We ran DFT (PBEsol) on ZnRu3Hf8 (#123) and found that its lowest zone-centre optic mode frequency (negative when imaginary) is 37.39 cm⁻¹.
We ran MACE-MPA-0 (machine-learned potential) on CdHf4C2As (#187) and found that its lowest zone-centre optic mode frequency (negative when imaginary) is 49.61 cm⁻¹.
We ran EAM (force field) on TiW2TaCo8 (P3m1) and found that its lowest zone-centre optic mode frequency (negative when imaginary) is 57.77 cm⁻¹.
We ran rVV10 on Fe2PtNiN (P4/mmm) and found that its lowest zone-centre optic mode frequency (negative when imaginary) is 121.0 cm⁻¹.
We ran DFT (PBEsol) on Hf6WSi (Pm-3) and found that its lowest zone-centre optic mode frequency (negative when imaginary) is -35.90 cm⁻¹.
When ThNa2Sb2 (#164) is calculated with HSEsol, the lowest zone-centre optic mode frequency (negative when imaginary) is 89.03 cm⁻¹.
When Bi5SiS4 (I4/m) is calculated with DFT (PBEsol), the lowest zone-centre optic mode frequency (negative when imaginary) is -36.96 cm⁻¹.
We ran MACE-MPA-0 (machine-learned potential) on MoSnCu6S8 (#216) and found that its lowest zone-centre optic mode frequency (negative when imaginary) is 54.70 cm⁻¹.